Calculated properties

r²SCAN gives Ca2Ag6P5 (I4/mmm) a number of 4d electrons per silver atom in filled states of 9.8, a mean energy of the filled silver 4d states measured from the Fermi level of -5.26 eV, a number of 3p electrons per phosphorus atom in filled states of 4.2 and a mean energy of the filled phosphorus 3p states measured from the Fermi level of -4.07 eV.

r²SCAN predicts that Ge₆Lu₄Ru₇ (Im3̄m) has a number of 4s electrons per germanium atom in filled states of 1.3, a mean energy of the filled germanium 4s states measured from the Fermi level of -8.98 eV, a number of 4p electrons per germanium atom in filled states of 2.8 and a mean energy of the filled germanium 4p states measured from the Fermi level of -3.17 eV.

r²SCAN predicts that Ga₂PtSrZn (I4̄m2) has a number of 4p electrons per gallium atom in filled states of 2.7 and a mean energy of the filled gallium 4p states measured from the Fermi level of -2.76 eV.

r²SCAN predicts that Pd3Ge2 (Cmcm) has a number of 4d electrons per palladium atom in filled states of 9.3, a mean energy of the filled palladium 4d states measured from the Fermi level of -3.57 eV, a number of 4s electrons per germanium atom in filled states of 1.5, a mean energy of the filled germanium 4s states measured from the Fermi level of -9.09 eV, a number of 4p electrons per germanium atom in filled states of 2.6 and a mean energy of the filled germanium 4p states measured from the Fermi level of -3.95 eV.

r²SCAN+rVV10 gives YMgInTe3 (Cmcm) a number of 4d electrons per yttrium atom in filled states of 1.9, a number of 5s electrons per indium atom in filled states of 1.9, an indium 5s band centre (filled states only, valence band top at zero) of -3.42 eV, a number of 5p electrons per indium atom in filled states of 1.1, a number of 5s electrons per tellurium atom in filled states of 1.8 and a tellurium 5s band centre (filled states only, valence band top at zero) of -10.73 eV.

r²SCAN predicts that Cu₂Si (I4₁/amd) has a number of 3d electrons per copper atom in filled states of 9.7, a mean energy of the filled copper 3d states measured from the Fermi level of -3.97 eV, a number of 3p electrons per silicon atom in filled states of 3.2 and a mean energy of the filled silicon 3p states measured from the Fermi level of -4.96 eV.

r²SCAN predicts that monazite-type praseodymium orthovanadate has a number of 5d electrons per praseodymium atom in filled states of 1.1, a praseodymium 5d band centre (filled states only, valence band top at zero) of -2.58 eV, a number of 3d electrons per vanadium atom in filled states of 2.9, a vanadium 3d band centre (filled states only, valence band top at zero) of -2.99 eV, a number of 2p electrons per oxygen atom in filled states of 4.8 and an oxygen 2p band centre (filled states only, valence band top at zero) of -1.91 eV.

r²SCAN predicts that CuGe₂Nd (Cmcm) has a number of 4p electrons per germanium atom in filled states of 2.9 and a mean energy of the filled germanium 4p states measured from the Fermi level of -3.49 eV.

r²SCAN gives Ga₂GeS₂₄V₁₂ (Imm2) a number of 3d electrons per vanadium atom in filled states of 3.8, a vanadium 3d band centre (filled states only, valence band top at zero) of -2.54 eV, a number of 3p electrons per sulfur atom in filled states of 4.5 and a sulfur 3p band centre (filled states only, valence band top at zero) of -3.79 eV.

r²SCAN predicts that CaPd₅Sn (P4/mmm) has a number of 4d electrons per palladium atom in filled states of 9.5, a mean energy of the filled palladium 4d states measured from the Fermi level of -2.42 eV, a number of 5s electrons per tin atom in filled states of 1.3, a mean energy of the filled tin 5s states measured from the Fermi level of -8.02 eV, a number of 5p electrons per tin atom in filled states of 2.6 and a mean energy of the filled tin 5p states measured from the Fermi level of -3.33 eV.

r²SCAN gives Co₅FePt₆ (Immm) a number of 3d electrons per iron atom in filled states of 6.5, a mean energy of the filled iron 3d states measured from the Fermi level of -3.67 eV, a number of 3d electrons per cobalt atom in filled states of 7.6, a mean energy of the filled cobalt 3d states measured from the Fermi level of -2.73 eV, a number of 5d electrons per platinum atom in filled states of 9.0 and a mean energy of the filled platinum 5d states measured from the Fermi level of -3.79 eV.

r²SCAN+U predicts that Ba₃Cu₃O₁₂Sc₄ (I4/mcm) has a number of 2p electrons per oxygen atom in filled states of 5.1 and an oxygen 2p band centre (filled states only, valence band top at zero) of -2.34 eV.

r²SCAN gives HfNi₂ScSn₂ (P3m1) a number of 3d electrons per scandium atom in filled states of 1.9, a mean energy of the filled scandium 3d states measured from the Fermi level of -1.80 eV, a number of 5d electrons per hafnium atom in filled states of 3.1, a mean energy of the filled hafnium 5d states measured from the Fermi level of -2.18 eV, a number of 3d electrons per nickel atom in filled states of 8.9 and a mean energy of the filled nickel 3d states measured from the Fermi level of -1.76 eV.

r²SCAN predicts that Co₂Mn₅ (R3̄m) has a number of 3d electrons per manganese atom in filled states of 5.7, a mean energy of the filled manganese 3d states measured from the Fermi level of -2.98 eV, a number of 3d electrons per cobalt atom in filled states of 7.9 and a mean energy of the filled cobalt 3d states measured from the Fermi level of -2.07 eV.

r²SCAN gives La2Ag3Ga5 (Ibam) a number of 5d electrons per lanthanum atom in filled states of 2.1, a mean energy of the filled lanthanum 5d states measured from the Fermi level of -2.12 eV, a number of 4f electrons per lanthanum atom in filled states of 0.1, a mean energy of the filled lanthanum 4f states measured from the Fermi level of -1.58 eV, a number of 4d electrons per silver atom in filled states of 9.7 and a mean energy of the filled silver 4d states measured from the Fermi level of -5.37 eV.

r²SCAN gives BaBiF₇Zn (P2₁/c) a number of 3d electrons per zinc atom in filled states of 10, a zinc 3d band centre (filled states only, valence band top at zero) of -3.05 eV, a number of 2p electrons per fluorine atom in filled states of 5.7 and a fluorine 2p band centre (filled states only, valence band top at zero) of -2.45 eV.

r²SCAN predicts that Pd₂Pt₉Rh (P4/mmm) has a number of 4d electrons per rhodium atom in filled states of 8.1, a mean energy of the filled rhodium 4d states measured from the Fermi level of -2.78 eV, a number of 4d electrons per palladium atom in filled states of 9.2, a mean energy of the filled palladium 4d states measured from the Fermi level of -2.83 eV, a number of 5d electrons per platinum atom in filled states of 8.9 and a mean energy of the filled platinum 5d states measured from the Fermi level of -3.39 eV.

r²SCAN predicts that AmNaNb₄O₁₂ (I4/mmm) has a number of 6d electrons per americium atom in filled states of 1.0, an americium 6d band centre (filled states only, valence band top at zero) of -4.38 eV, a number of 5f electrons per americium atom in filled states of 6.2, an americium 5f band centre (filled states only, valence band top at zero) of -0.91 eV, a number of 4d electrons per niobium atom in filled states of 2.4 and a niobium 4d band centre (filled states only, valence band top at zero) of -5.25 eV.

r²SCAN+rVV10 predicts that C₂₄H₃₂N₆NiO₁₂ (P1̄) has a number of 2p electrons per carbon atom in filled states of 2.4, a carbon 2p band centre (filled states only, valence band top at zero) of -5.93 eV, a number of 2p electrons per oxygen atom in filled states of 4.7 and an oxygen 2p band centre (filled states only, valence band top at zero) of -4.26 eV.

r²SCAN+U gives CuMoO4 (P-1) a number of 3d electrons per copper atom in filled states of 9.2, a copper 3d band centre (filled states only, valence band top at zero) of -3.22 eV, a number of 4d electrons per molybdenum atom in filled states of 3.3, a molybdenum 4d band centre (filled states only, valence band top at zero) of -4.17 eV, a number of 2p electrons per oxygen atom in filled states of 4.8 and an oxygen 2p band centre (filled states only, valence band top at zero) of -2.67 eV.

r²SCAN predicts that Ga₁₂La₄Ni (Im3̄m) has a number of 4s electrons per gallium atom in filled states of 1.1, a mean energy of the filled gallium 4s states measured from the Fermi level of -5.85 eV, a number of 4p electrons per gallium atom in filled states of 1.9 and a mean energy of the filled gallium 4p states measured from the Fermi level of -2.93 eV.

r²SCAN+rVV10 gives C10H14CoN8O2 (P-1) a number of 3d electrons per cobalt atom in filled states of 7.2, a cobalt 3d band centre (filled states only, valence band top at zero) of -1.93 eV, a number of 2p electrons per carbon atom in filled states of 2.4, a carbon 2p band centre (filled states only, valence band top at zero) of -5.94 eV, a number of 2p electrons per oxygen atom in filled states of 4.7 and an oxygen 2p band centre (filled states only, valence band top at zero) of -4.59 eV.

r²SCAN+rVV10 predicts that Br₅HgK₃ (I4/mcm) has a number of 3p electrons per potassium atom in filled states of 6.0, a potassium 3p band centre (filled states only, valence band top at zero) of -12.61 eV, a number of 5d electrons per mercury atom in filled states of 10, a mercury 5d band centre (filled states only, valence band top at zero) of -6.17 eV, a number of 4p electrons per bromine atom in filled states of 5.7 and a bromine 4p band centre (filled states only, valence band top at zero) of -1.55 eV.

r²SCAN predicts that C₃La₂N₆ (R3̄c) has a number of 2p electrons per nitrogen atom in filled states of 3.8 and a nitrogen 2p band centre (filled states only, valence band top at zero) of -2.61 eV.